{"formula": "lead zirconium oxide", "sg": "Pbam", "case": "arsenic at an interstitial site (As_i), with the pure elements as reservoirs", "xc": "HSE06", "remark": "a lower state may be missing; an unsure finite-size correction; not checked against measurements", "defect formation energy at the valence band maximum (q = +5) [eV]": -6.49}
{"formula": "clean rhodium (111) surface", "case": "ordered monolayer of the alkyne C10H18 (R-C≡CH → RCC* + ½ H2, R = octyl), 4.6 molecules per nm², 2 per cell", "xc": "BEEF-vdW on rev-vdW-DF2 geometries", "remark": "not checked against measurements", "average reaction energy per adsorbate (uncoated surface and gas as reference, negative = favourable) [eV]": -1.93, "work function of the surface without the monolayer [eV]": 5.36}
{"formula": "monoclinic hafnium dioxide", "sg": "P21/c", "case": "vacancy–sulfur defect pair (V_O–S_O), charge -1, spin 1/2, on the O site with 3 Hf at a mean 2.08 Å and the O site with 3 Hf at a mean 2.08 Å, about C1 symmetry, nucleus: Hf with 7 O at 2.07 to 2.26 Å, 3.09 Å from the atom with the most spin", "xc": "PBEsol on HSE06 geometries", "remark": "this charge is never the stable one", "Voronoi atomic spin population ρ [electrons]": 0.154}
{"formula": "manganese occupying ruthenium sites at a Σ7 (321)/[-111] symmetrical tilt boundary in RuAl with the CsCl structure", "case": "3.0 solute atoms per nm²", "xc": "PBEsol", "Mn dopant magnetic moment [μ_B]": 2.80}
{"formula": "pristine Mo(110)", "case": "band of the antisymmetric deformation of CH3 bonded to C (2 modes per cell) at the reacting site after the step Pt(MeCp)Me3 → Pt(MeCp)Me2* + Me*, 1.1 nm² cell", "xc": "PBEsol", "remark": "not checked against measurements; other bonds also changed, which the equation doesn't show; the product may have lower forms", "IR intensity per cell from the dynamic dipole normal to the surface [km/mol]": 1.9}
{"formula": "α-Al2O3", "sg": "R-3c", "case": "Co on Al's site, net spin 3 μB at charge -1 and 2 μB at charge -2", "xc": "HISS", "remark": "such values missed their lab check", "reorganisation energy λ for q = -1, starting at the q = -2 equilibrium geometry [eV]": 1.18, "mean number of phonons emitted (Huang–Rhys factor) on relaxing in charge state -1 from the charge -2 geometry": 14, "effective vibrational energy ħΩ of the charge -1 state along the -1/-2 configuration coordinate [meV]": 76, "reorganisation energy λ for q = -2, starting at the q = -1 equilibrium geometry [eV]": 1.14, "mean number of phonons emitted (Huang–Rhys factor) on relaxing in charge state -2 from the charge -1 geometry": 14, "effective vibrational energy ħΩ of the charge -2 state along the -1/-2 configuration coordinate [meV]": 72}
{"formula": "(101) surface of α-cristobalite SiO2 with 4.9 Q³ silanols/nm²", "case": "band of the C-C stretch of CH3 bonded to C (mixed with the N-C stretch of CH3 bonded to N; the higher in wavenumber of 2 such; 3 modes per cell) at the reacting site after the step O-H* + Hf(NEtMe)4 → O-Hf(NEtMe)3* + HNEtMe, 1.6 nm² cell", "xc": "rev-vdW-DF2", "remark": "such values missed their lab check in r2SCAN+rVV10; the product may have lower forms", "intensity-weighted centroid of the harmonic frequencies [cm-1]": 1016}
{"formula": "monoclinic gallia", "case": "indium–calcium defect pair (In_Ga–Ca_Ga), charge +1, spin 1, on the Ga site with 6 O at a mean 2.00 Å and the Ga site with 6 O at a mean 2.00 Å, about C1 symmetry, nucleus: Ca with 6 O at 2.13 to 2.32 Å, part of the defect, 2.32 Å from the atom with the most spin", "xc": "DD-PBE0 on HSE06 geometries", "quadrupole coupling constant e²qQ/h of ⁴³Ca [MHz]": 4.56, "Voronoi atomic spin population ρ [electrons]": -0.003}
{"formula": "gas-phase proton-transfer reaction HfHI3 + H2 → HfH2I2 + HI", "xc": "ωB97M-V//ωB97X-D3(BJ)", "remark": "this method missed its lab check on transition metals' reaction enthalpies", "298 K reaction enthalpy [kJ mol⁻¹]": 179.0, "Gibbs free energy of the products relative to the reactants at 100 °C and 1 bar [kJ mol⁻¹]": 164.4, "Gibbs free energy of the products relative to the reactants at 200 °C and 1 bar [kJ mol⁻¹]": 160.0, "Gibbs free energy of the products relative to the reactants at 300 °C and 1 bar [kJ mol⁻¹]": 155.6, "Gibbs free energy of the products relative to the reactants at 400 °C and 1 bar [kJ mol⁻¹]": 151.2}
{"formula": "NH2/NH-terminated β-Si3N4(0001) with 6.0 NH2 nm⁻² and 6.0 NH nm⁻²", "case": "C atom (in a molecule with no bond to the surface; bonded to H, 2 C and Ru; one of 8 alike) of intact adsorbed Ru(EtCp)2, coverage 0.67 per nm²", "xc": "r2SCAN ΔSCF on r2SCAN+rVV10 geometries", "remark": "its lab check passed, but had no case like this", "C 1s binding energy (referenced to the vacuum level of the adsorbate-free surface, calibrated to one measured line) [eV]": 289.02}
{"formula": "adsorbed WOCl4 on tetragonal WSi2(112) (Si termination, 6.4 Cl/nm² preadsorbed)", "case": "1.24 nm² cell", "xc": "rev-vdW-DF2", "remark": "this method missed its lab check on clean surfaces; the surface itself rearranges; an adsorbed state may be short-lived; the layer has a lower arrangement that the search missed; may include a further rebuilding of the surface; the clean surface was searched harder than the layer; it binds differently on the clean surface", "adsorption energy difference from the bare surface (positive if weaker) [eV]": 1.82}
{"formula": "symmetric Σ5 [001] tilt grain boundary on the (210) plane of CsCl-type NiAl containing Si in place of Al", "case": "5.45 solute atoms per nm²", "xc": "r2SCAN", "shortest Si-Ni contact [Å]": 2.31, "shortest Si-Al contact [Å]": 2.83, "shortest Si–Si interatomic distance [Å]": 2.86, "net atomic charge of the Si solute from Bader analysis [e]": 0.39, "extra boundary-normal displacement of the grains compared with the clean boundary (positive = expansion) [Å]": -0.06}
{"formula": "(2×1)-reconstructed Si(100) surface with each dimer capped by one NH2 and one H and all NH2 on the same side of the row", "case": "band of the Hf-N stretch of NH bonded to Hf and Si (one mode per cell) at the reacting site after the step N-H* + Hf(NEtMe)4 → N-Hf(NEtMe)3* + HNEtMe, 1.2 nm² cell", "xc": "PBEsol", "remark": "not checked against measurements; the product may have lower forms; rough, from few k-points", "IR band intensity per simulation cell (sum over both field directions parallel to the surface) [km/mol]": 74}
{"formula": "O diffusion along the coincidence interface of Rh(111) with β-Si3N4(0001)", "case": "matched at 25:3 surface cells, rotated by 30°, Si3N4 strained by 2% and 2%", "xc": "RPBE", "remark": "the same calculation in r2SCAN missed its lab check; an idealized interface; metastable, as the host can rebuild around the defect", "Arrhenius activation energy for diffusion along [-101], including any point-defect formation term [eV]": 1.85, "Arrhenius activation energy for diffusion along [1-21], including any point-defect formation term [eV]": 1.85, "activation energy in the easiest direction minus the bulk value [eV]": 0.52, "activation enthalpy of s·δ·D_gb relative to volume diffusion, lowest-energy direction [eV]": -2.11}
{"formula": "B4 zinc(II) oxide", "case": "iridium substituting for zinc (Ir_Zn), charge 0, spin 3/2, about C3v symmetry, nucleus: Zn with 4 O at 1.97 Å, 3.31 Å from the atom with the most spin, mean of 3 alike", "xc": "r2SCAN on HSE06 geometries", "C_Q(⁶⁷Zn) [MHz]": 3.76, "Voronoi atomic spin population ρ [electrons]": 0.005}
{"formula": "GaAs", "sg": "F-43m", "case": "Ge on Ga's site at the As core of the Lomer edge dislocation, Burgers vector 1/2⟨110⟩, line along ⟨110⟩, glide plane (001), core structure: 5/7 ring, one defect per 16.0 Å of line", "xc": "r2SCAN", "remark": "this method missed its lab check in Si; includes the potential of a charged line, which depends on the cell; the crystal between the cell's cores is strongly sheared", "binding energy to the dislocation (positive = attractive) at a Fermi level 0.24 eV above the VBM [eV]": 0.03, "binding energy to the dislocation (positive = attractive) at a Fermi level 0.37 eV above the VBM [eV]": 0.03}